First-principles data

When La0.68Hf0.32O1.15N0.34 glass is calculated with r2SCAN meta-GGA (remark: a learned potential made the glass), the static relative permittivity is 25.4. We ran r2SCAN with HSE06's shift on Te58Se22Ga10Si10 glass (remark: a learned potential made the glass) and found that its refractive index at 1550 nm is 3.633. When amorphous Ge49Sb19Te32 is calculated with r2SCAN with HSE06's shift (remark: a learned potential made the glass; this method failed a lab check: Tauc gap, between like materials), the calculated E_Tauc is 0.388 eV. When amorphous In62Zn22Sn16 oxide is calculated with r2SCAN with HSE06's shift (remark: a learned potential made the glass), the refractive index at 633 nm is 2.131. We ran r2SCAN+rVV10 on Hf0.82Al0.1Mg0.08O1.73N0.09 glass (remark: a learned potential made the glass) and found that its dens. is 8.698 g/cm³, its Young's modulus E is 146 GPa, its average cation CN is 6.05, its average bond distance is 2.080 Å and its formation energy is -3.52 eV atom⁻¹. We ran r2SCAN with HSE06's shift on As30Te26Ge24S20 glass (remark: a learned potential made the glass; this method failed a lab check: Tauc gap, between like materials) and found that its calculated E_Tauc is 0.797 eV. We ran r2SCAN+rVV10 on Se72As23Ge5 glass (remark: a learned potential made the glass) and found that its dens. is 4.330 g/cm³, its Young's modulus E is 14.5 GPa, its average CN is 2.33, its average bond distance is 2.403 Å and its formation energy is -0.0343 eV atom⁻¹. When Si0.73Al0.27O0.49N0.91 glass is calculated with r2SCAN+rVV10 (remark: a learned potential made the glass), the dens. is 2.962 g/cm³, the Young's modulus E is 201 GPa, the average cation CN is 4.08, the average bond distance is 1.750 Å and the formation energy is -1.74 eV atom⁻¹. When Ge42Se31Te27 glass is calculated with r2SCAN with HSE06's shift (remark: a learned potential made the glass), the refractive index at 1550 nm is 3.647. We ran r2SCAN with HSE06's shift on Al0.82Zr0.18O0.91N0.45 glass (remark: a learned potential made the glass) and found that its calculated E_Tauc is 4.10 eV and its refractive index at 633 nm is 1.970. We ran r2SCAN meta-GGA on amorphous Ge27As23Se44S6 (remark: a learned potential made the glass) and found that its static relative permittivity is 11.3. When TiO2-ZrO2-HfO2 glass (30 mol% ZrO2 and 20 mol% HfO2, balance TiO2) is calculated with r2SCAN with HSE06's shift (remark: a learned potential made the glass), the calculated E_Tauc is 4.21 eV and the refractive index at 633 nm is 2.276. When amorphous Si72Ge28 oxide is calculated with r2SCAN meta-GGA (remark: a learned potential made the glass), the static relative permittivity is 4.38. We ran r2SCAN+D3 on Te55Ge28Sb17 glass (remark: a learned potential made the glass) and found that its formation energy is 0.0198 eV atom⁻¹. When Se57Sb23S20 glass is calculated with r2SCAN+rVV10 (remark: a learned potential made the glass), the dens. is 4.477 g/cm³, the Young's modulus E is 16.0 GPa, the average bond distance is 2.492 Å and the formation energy is -0.0467 eV atom⁻¹. We ran r2SCAN meta-GGA on amorphous Hf56La27Si17 oxide (remark: a learned potential made the glass) and found that its static relative permittivity is 17.3. We ran r2SCAN+rVV10 on HfO2-SiO2-Ta2O5 glass (molar ratio 55:39.2:5.8) (remark: a learned potential made the glass) and found that its dens. is 6.397 g/cm³, its Young's modulus E is 97.5 GPa, its average cation CN is 5.30, its average bond distance is 1.944 Å and its formation energy is -3.33 eV atom⁻¹. We ran r2SCAN+rVV10 on amorphous Ge33S40Se27 (remark: a learned potential made the glass) and found that its dens. is 3.273 g/cm³, its Young's modulus E is 16.3 GPa, its average CN is 2.65, its average bond distance is 2.293 Å and its formation energy is -0.247 eV atom⁻¹. We ran r2SCAN meta-GGA on amorphous Ta46Ti31W23 oxide (remark: a learned potential made the glass) and found that its static relative permittivity is 17.1. When Si0.81Ca0.19O0.94N0.58 glass is calculated with r2SCAN+rVV10 (remark: a learned potential made the glass), the dens. is 2.714 g/cm³, the Young's modulus E is 102 GPa, the average cation CN is 4.38, the average bond distance is 1.881 Å and the formation energy is -2.26 eV atom⁻¹. We ran r2SCAN+rVV10 on amorphous Ge29Si24Te31Se16 (remark: a learned potential made the glass) and found that its dens. is 4.600 g/cm³, its Young's modulus E is 34.9 GPa, its average CN is 3.05, its average bond distance is 2.509 Å and its formation energy is -0.0189 eV atom⁻¹. When Ta2O5-HfO2-Al2O3-ZrO2 glass (molar ratio 27.8:38.9:11.1:22.2) is calculated with r2SCAN+rVV10 (remark: a learned potential made the glass), the dens. is 7.349 g/cm³, the Young's modulus E is 126 GPa, the average cation CN is 5.87, the average bond distance is 2.023 Å and the formation energy is -3.33 eV atom⁻¹. When Te70As24Ga6 glass is calculated with HSE06 hybrid DFT (remark: a learned potential made the glass), the calculated band gap (tail states excluded) is 1.26 eV. When SiO2-La2O3-CaO-Li2O glass (molar ratio 77.1:6.7:11.2:5) is calculated with r2SCAN meta-GGA (remark: a learned potential made the glass), the static relative permittivity is 7.07. When Y0.82Zr0.11Mg0.07O0.96N0.37 glass is calculated with r2SCAN with HSE06's shift (remark: a learned potential made the glass), the calculated E_Tauc is 3.34 eV and the refractive index at 633 nm is 2.217. When Si0.68Mg0.22B0.1O1.15N0.38 glass is calculated with r2SCAN meta-GGA (remark: a learned potential made the glass), the static relative permittivity is 5.90. We ran r2SCAN meta-GGA on amorphous In34Ga29Sn27Si10 oxide (remark: a learned potential made the glass) and found that its static relative permittivity is 13.3. We ran r2SCAN meta-GGA on amorphous Sn62Si22Mg16 oxide (remark: a learned potential made the glass) and found that its static relative permittivity is 12.9. We ran r2SCAN+rVV10 on amorphous Ge40Se60 (remark: a learned potential made the glass) and found that its dens. is 4.453 g/cm³, its Young's modulus E is 22.2 GPa, its average CN is 2.76, its average bond distance is 2.407 Å and its formation energy is -0.180 eV atom⁻¹. When amorphous Hf54Ge21Nb16Si9 oxide is calculated with r2SCAN+rVV10 (remark: a learned potential made the glass), the dens. is 6.585 g/cm³, the Young's modulus E is 96.4 GPa, the average cation CN is 5.48, the average bond distance is 1.995 Å and the formation energy is -3.06 eV atom⁻¹. When Si0.77B0.23O0.67N0.81 glass is calculated with r2SCAN+rVV10 (remark: a learned potential made the glass), the dens. is 2.539 g/cm³, the Young's modulus E is 144 GPa, the average cation CN is 3.74, the average bond distance is 1.648 Å and the formation energy is -1.72 eV atom⁻¹. We ran r2SCAN+rVV10 on Se43Te29Ge28 glass (remark: a learned potential made the glass) and found that its dens. is 4.719 g/cm³, its Young's modulus E is 17.6 GPa, its average CN is 2.57, its average bond distance is 2.490 Å and its formation energy is -0.0965 eV atom⁻¹.